Computed values

- tetragonal As1 Ba1 Fe2 P1 (I4mm, tetragonal), Cs_Ba, 1 of 5 replaced: r2SCAN substitution energy E_sub 1.93 eV